formula, case, method, remark, result
hydroxylated α-cristobalite SiO2(101) with 4.9 single silanols per nm², "reaction O-WF5* + H2O + H2O → O-WF4(OH)* + HF + H2O (co-reactant's ligand exchange; following O-H* + WF6 → O-WF5* + HF; the grafted W is bonded to one O of the surface), lateral cell area of 1.63 nm²", RPBE//r2SCAN+rVV10, r2SCAN+rVV10 missed its lab check on barriers, "activation barrier relative to the adsorbed state 1.07 eV; ETS − E(separated reactants) 0.32 eV; reverse activation energy from the adsorbed products 0.96 eV; maximum uphill energy along the full pathway through desorption, from any state to any later one 1.32 eV"
2×1-reconstructed clean Si(001), "reaction SiH2Cl2(g) → SiHCl2* + H* (dissociative adsorption) at facing atoms of two dimer rows (bare Si and bare Si), lateral cell area of 2.36 nm²", r2SCAN+rVV10, "this method missed its lab check on barriers; a state with two lone dangling bonds may have a lower, spin-polarized form", activation barrier relative to the adsorbed state 0.07 eV; ETS − E(separated reactants) -0.33 eV; reverse reaction barrier 1.86 eV; overall kinetic barrier (largest cumulative energy climb between any state and a later one) 0.07 eV
clean Ru(0001) surface, "reaction MoO2Cl2 → MoOCl2* + O* at a full inhibitor layer of acetic acid (bound by AcOH → C2H3O2* + ½ H2; 7.6 per nm²), slab cell with a surface area of 1.57 nm²", optB88-vdW//r2SCAN+rVV10, "not checked against measurements; the adsorbed precursor is ionized, so this holds only at about one per cell; the inhibitors move aside, over an unknown barrier", activation energy from the adsorbed state 2.68 eV
amorphous Si3N4 with 4.3×10¹⁴ cm⁻² NH2 and 4.3×10¹⁴ cm⁻² NH, "reaction N-H* + SiCl4 → N-SiCl3* + HCl, slab cell with a surface area of 1.16 nm²", optB88-vdW//r2SCAN+rVV10, r2SCAN+rVV10 missed its lab check on barriers; includes a surface proton's move; its edge-sharing tetrahedra may be unusually reactive; one patch of a glass that a learned potential made; the slab has a lower form, activation energy from the adsorbed state 0.65 eV
"dimerized (100) face of Si0.5Ge0.5 (2×1 reconstruction, every dimer atom singly H-terminated)", "reaction Si-H* + aniline → Si-NHPh* + H2, slab cell with a surface area of 1.22 nm²", optB88-vdW//r2SCAN+rVV10, r2SCAN+rVV10 missed its lab check on barriers; one random arrangement of the alloy, activation energy from the adsorbed state 1.64 eV; energy of the transition state with respect to the separated reactants 1.13 eV
otherwise H-terminated 4H-SiC(0001) with bilayer steps, "reaction N2(g) → N2* (addition to dangling bonds; one N atom bonds to each site) at an atom of a step's edge and a top atom bonded to it (bare C and bare Si), lateral cell area of 2.62 nm²", RPBE//r2SCAN+rVV10, r2SCAN+rVV10 missed its lab check on barriers, activation barrier relative to the adsorbed state 1.24 eV; ETS − E(separated reactants) 1.36 eV; reverse reaction barrier 0.05 eV; overall kinetic barrier (largest cumulative energy climb between any state and a later one) 1.36 eV
bare (100) face of TiN, "reaction HfCp2Me2 → C12H15Hf* + H* (by C-H scission, with the H going to the surface's N; HfCp2Me2 = bis(cyclopentadienyl)dimethylhafnium), slab cell with a surface area of 1.16 nm²", r2SCAN+rVV10, this method missed its lab check on barriers, activation energy from the adsorbed state 0.97 eV; energy of the transition state with respect to the separated reactants -0.03 eV
"amorphous MoO3, OH coverage 4.1 nm⁻² (native MoOx model)", "reaction [C2H3O2]* + Hf(NMe2)4 → NMe2* + [C2H3O2]Hf(NMe2)3* (Hf(NMe2)4 = tetrakis(dimethylamido)hafnium) at a full inhibitor layer of acetic acid (bound by AcOH + OH* → C2H3O2* + H2O; 4.1 per nm²), slab cell with a surface area of 1.46 nm²", optB88-vdW//r2SCAN+rVV10, "not checked against measurements; a lower path may exist; from a constrained structure, not a true saddle; includes a rearrangement of the surface; one patch of a glass that a learned potential made; the reference layer relaxed to a lower form", activation energy from the adsorbed state 0.19 eV
clean Mo(110) surface, "reaction Ru(EtCp)2 → C14H17Ru* + H* (by C-H scission; Ru(EtCp)2 = bis(ethylcyclopentadienyl)ruthenium), slab cell with a surface area of 1.12 nm²", r2SCAN+rVV10, this method missed its lab check on barriers; crowded by its periodic images; the adsorbed molecule has a nearly broken bond, activation energy from the adsorbed state 0.31 eV
amorphous HfO2 with 6.7 OH per nm², "reaction O-[C3H9Si]* + Hf(OtBu)4 → O-Hf(OtBu)3* + [C3H9Si]OtBu (Hf(OtBu)4 = tetrakis(tert-butoxo)hafnium) at a full inhibitor layer of (dimethylamino)trimethylsilane (bound by SiMe3(NMe2) + H* → SiC3H9* + C2H7N; 2.5 per nm²), less one molecule per cell,, 1.19 nm² cell", ωB97M-V//r2SCAN+rVV10, not checked against measurements; an unconfirmed saddle; crowded by its periodic images; one patch of a glass that a learned potential made, activation energy from the adsorbed state 1.79 eV
clean Cu(100) surface, "etch step SF6(g) → 2 F (each on 2 Cu) + SF4 (on 1 Cu), where the SF4 is held only through its F, with no bond from its S to the surface (SF6 breaking its S-F bond), A = 1.01 nm² per surface cell", r2SCAN+rVV10, not checked against measurements; a structure isn't fully relaxed, "activation barrier relative to the adsorbed state 0.35 eV; ETS − E_separated reactants 0.09 eV; Ea,rev 2.73 eV; overall barrier height, max(Ej − Ei) for state j after state i 0.35 eV"
non-crystalline Al2O3 with 7.2 surface OH groups per square nanometer, "reaction GeH4 → GeH3* + H*, slab cell with a surface area of 1.11 nm²", HSE06-D3(BJ)//r2SCAN+rVV10, r2SCAN+rVV10 missed its lab check on barriers; includes a surface proton's move; one patch of a glass that a learned potential made; the slab has a lower form, activation energy from the adsorbed state 1.45 eV